Computed values

| formula | system | method | remark | result |
|---|---|---|---|---|
| gas-phase reaction SiF3(NEt2) → SiF3 + NEt2 | - | a collision-limit estimate on PBE0-D3(BJ) | not checked against measurements | upper-limit estimate of log10(k∞ / s⁻¹) at T = 200 °C -26.6; upper-limit estimate of log10(k∞ / s⁻¹) at T = 300 °C -18.6; upper-limit estimate of log10(k∞ / s⁻¹) at T = 400 °C -13.0 |
| the gas-phase reaction OsO2 → OsO + O | - | a collision-limit estimate on CCSD(T)//PBE0-D3(BJ) | not checked against measurements; spin-orbit coupling is treated only roughly; a ground state's spin is unsure; a large T1 diagnostic; the program warned about an electronic state | upper-limit estimate of log10(k∞ / s⁻¹) at T = 200 °C -57.9; upper-limit estimate of log10(k∞ / s⁻¹) at T = 300 °C -44.9; upper-limit estimate of log10(k∞ / s⁻¹) at T = 400 °C -35.8 |
| the gas-phase reaction ZnH(NiPr2) → ZnH + NiPr2 | - | a collision-limit estimate on ωB97M(2)//PBE0-D3(BJ) | not checked against measurements | upper-limit estimate of log10(k∞ / s⁻¹) at T = 200 °C -16.5; upper-limit estimate of log10(k∞ / s⁻¹) at T = 300 °C -10.4; upper-limit estimate of log10(k∞ / s⁻¹) at T = 400 °C -6.2 |
| gas-phase reaction Fe(dmbd)(CO)3 → Fe(CO)3 + dmbd | dmbd: 2,3-dimethylbutadiene | a collision-limit estimate on r2SCAN-D4//PBE0-D3(BJ) | not checked against measurements | upper-limit estimate of log10(k∞ / s⁻¹) at T = 200 °C -8.3; upper-limit estimate of log10(k∞ / s⁻¹) at T = 300 °C -3.2; upper-limit estimate of log10(k∞ / s⁻¹) at T = 400 °C 0.4 |
| gas-phase reaction PdCl2(tmeda) → PdCl2 + tmeda | tmeda: tetramethylethylenediamine | a collision-limit estimate on r2SCAN-D4//PBE0-D3(BJ) | not checked against measurements; spin-orbit coupling is treated only roughly; the program warned about an electronic state | upper-limit estimate of log10(k∞ / s⁻¹) at T = 200 °C -13.6; upper-limit estimate of log10(k∞ / s⁻¹) at T = 300 °C -7.8; upper-limit estimate of log10(k∞ / s⁻¹) at T = 400 °C -3.7 |
| the gas-phase reaction GeH3(iBu) → GeH3 + iBu | - | a collision-limit estimate on CCSD(T)//PBE0-D3(BJ) | not checked against measurements | upper-limit estimate of log10(k∞ / s⁻¹) at T = 200 °C -16.1; upper-limit estimate of log10(k∞ / s⁻¹) at T = 300 °C -10.0; upper-limit estimate of log10(k∞ / s⁻¹) at T = 400 °C -5.7 |
| gas-phase reaction ScCp2(NHMe) → ScCp2 + NHMe | - | a collision-limit estimate on ωB97M-V//PBE0-D3(BJ) | not checked against measurements | upper-limit estimate of log10(k∞ / s⁻¹) at T = 200 °C -18.6; upper-limit estimate of log10(k∞ / s⁻¹) at T = 300 °C -11.9; upper-limit estimate of log10(k∞ / s⁻¹) at T = 400 °C -7.2 |
| gas-phase reaction Ti(iPr)(OMe)3 → Ti(OMe)3 + iPr | - | a collision-limit estimate on r2SCAN-D4//PBE0-D3(BJ) | not checked against measurements | upper-limit estimate of log10(k∞ / s⁻¹) at T = 200 °C -1.4; upper-limit estimate of log10(k∞ / s⁻¹) at T = 300 °C 2.6; upper-limit estimate of log10(k∞ / s⁻¹) at T = 400 °C 5.4 |
| gas-phase reaction Se(SiH3)2 → Se(SiH3) + SiH3 | - | a collision-limit estimate on ωB97M(2)//PBE0-D3(BJ) | not checked against measurements | upper-limit estimate of log10(k∞ / s⁻¹) at T = 200 °C -17.9; upper-limit estimate of log10(k∞ / s⁻¹) at T = 300 °C -11.7; upper-limit estimate of log10(k∞ / s⁻¹) at T = 400 °C -7.3 |
| gas-phase reaction Hf(OMe)4(NH2Me) → Hf(OMe)4 + MeNH2 | - | a collision-limit estimate on PBE0-D3(BJ) | not checked against measurements | upper-limit estimate of log10(k∞ / s⁻¹) at T = 200 °C 10.2; upper-limit estimate of log10(k∞ / s⁻¹) at T = 300 °C 11.4; upper-limit estimate of log10(k∞ / s⁻¹) at T = 400 °C 12.2 |
| gas-phase reaction [InH2(OH)]2 → 2 InH2(OH) | - | a collision-limit estimate on ωB97M(2)//PBE0-D3(BJ) | not checked against measurements | upper-limit estimate of log10(k∞ / s⁻¹) at T = 200 °C -3.6; upper-limit estimate of log10(k∞ / s⁻¹) at T = 300 °C 0.2; upper-limit estimate of log10(k∞ / s⁻¹) at T = 400 °C 2.9 |
| gas-phase reaction PMe2Cl → PMe2 + Cl | - | a collision-limit estimate on PBE0-D3(BJ) | not checked against measurements | upper-limit estimate of log10(k∞ / s⁻¹) at T = 200 °C -21.8; upper-limit estimate of log10(k∞ / s⁻¹) at T = 300 °C -15.1; upper-limit estimate of log10(k∞ / s⁻¹) at T = 400 °C -10.4 |
| gas-phase reaction [BH2I]2 → 2 BH2I | - | a collision-limit estimate on CCSD(T)//PBE0-D3(BJ) | not checked against measurements | upper-limit estimate of log10(k∞ / s⁻¹) at T = 200 °C 7.3; upper-limit estimate of log10(k∞ / s⁻¹) at T = 300 °C 9.2; upper-limit estimate of log10(k∞ / s⁻¹) at T = 400 °C 10.6 |
| the gas-phase reaction Lu(NMe2)3 → Lu(NMe2)2 + NMe2 | - | a collision-limit estimate on r2SCAN-D4//PBE0-D3(BJ) | not checked against measurements | upper-limit estimate of log10(k∞ / s⁻¹) at T = 200 °C -14.8; upper-limit estimate of log10(k∞ / s⁻¹) at T = 300 °C -8.8; upper-limit estimate of log10(k∞ / s⁻¹) at T = 400 °C -4.6 |
| gas-phase reaction GeH3(NiPr2) → GeH3 + NiPr2 | - | a collision-limit estimate on CCSD(T)//PBE0-D3(BJ) | not checked against measurements | upper-limit estimate of log10(k∞ / s⁻¹) at T = 200 °C -13.2; upper-limit estimate of log10(k∞ / s⁻¹) at T = 300 °C -7.7; upper-limit estimate of log10(k∞ / s⁻¹) at T = 400 °C -3.7 |
| the gas-phase reaction [Al(SiH3)3]2 → 2 Al(SiH3)3 | - | a collision-limit estimate on ωB97M(2)//PBE0-D3(BJ) | not checked against measurements; at the collision or kT/h limit | upper-limit estimate of log10(k∞ / s⁻¹) at T = 400 °C 13.1 |
| gas-phase reaction HfF(NMe2)3 → Hf(NMe2)3 + F | - | a collision-limit estimate on PBE0-D3(BJ) | not checked against measurements | upper-limit estimate of log10(k∞ / s⁻¹) at T = 200 °C -56.1; upper-limit estimate of log10(k∞ / s⁻¹) at T = 300 °C -43.3; upper-limit estimate of log10(k∞ / s⁻¹) at T = 400 °C -34.3 |
| gas-phase reaction ZnMe(OiPr) → Zn(OiPr) + Me | - | a collision-limit estimate on ωB97M(2)//PBE0-D3(BJ) | not checked against measurements | upper-limit estimate of log10(k∞ / s⁻¹) at T = 200 °C -17.6; upper-limit estimate of log10(k∞ / s⁻¹) at T = 300 °C -11.4; upper-limit estimate of log10(k∞ / s⁻¹) at T = 400 °C -7.0 |
| gas-phase reaction [V(SMe)4]2 → 2 V(SMe)4 | - | a collision-limit estimate on r2SCAN-D4//PBE0-D3(BJ) | not checked against measurements; a ground state's spin is unsure | upper-limit estimate of log10(k∞ / s⁻¹) at T = 200 °C 10.5; upper-limit estimate of log10(k∞ / s⁻¹) at T = 300 °C 12.0; upper-limit estimate of log10(k∞ / s⁻¹) at T = 400 °C 13.1 |
| gas-phase reaction NiMe2(tmeda) → NiMe(tmeda) + Me | tmeda: tetramethylethylenediamine | a collision-limit estimate on r2SCAN-D4//PBE0-D3(BJ) | not checked against measurements | upper-limit estimate of log10(k∞ / s⁻¹) at T = 200 °C -3.1; upper-limit estimate of log10(k∞ / s⁻¹) at T = 300 °C 0.9; upper-limit estimate of log10(k∞ / s⁻¹) at T = 400 °C 3.7 |
| the gas-phase reaction SnMe3(NSi2H6) → SnMe3 + NSi2H6 | NSi2H6: disilylamido | a collision-limit estimate on ωB97M-V//PBE0-D3(BJ) | not checked against measurements | upper-limit estimate of log10(k∞ / s⁻¹) at T = 200 °C -21.0; upper-limit estimate of log10(k∞ / s⁻¹) at T = 300 °C -14.0; upper-limit estimate of log10(k∞ / s⁻¹) at T = 400 °C -9.0 |
| the gas-phase reaction Ti(MeCp)Br3 → Ti(MeCp)Br2 + Br | - | a collision-limit estimate on PBE0-D3(BJ) | not checked against measurements | upper-limit estimate of log10(k∞ / s⁻¹) at T = 200 °C -13.7; upper-limit estimate of log10(k∞ / s⁻¹) at T = 300 °C -8.3; upper-limit estimate of log10(k∞ / s⁻¹) at T = 400 °C -4.4 |
| gas-phase reaction Sn(CH2tBu)Cl3 → SnCl3 + CH2tBu | - | a collision-limit estimate on ωB97M-V//PBE0-D3(BJ) | not checked against measurements | upper-limit estimate of log10(k∞ / s⁻¹) at T = 200 °C -11.1; upper-limit estimate of log10(k∞ / s⁻¹) at T = 300 °C -5.6; upper-limit estimate of log10(k∞ / s⁻¹) at T = 400 °C -1.8 |
| gas-phase reaction GaPhCl2 → GaCl2 + Ph | - | a collision-limit estimate on PBE0-D3(BJ) | not checked against measurements | upper-limit estimate of log10(k∞ / s⁻¹) at T = 200 °C -18.6; upper-limit estimate of log10(k∞ / s⁻¹) at T = 300 °C -11.9; upper-limit estimate of log10(k∞ / s⁻¹) at T = 400 °C -7.2 |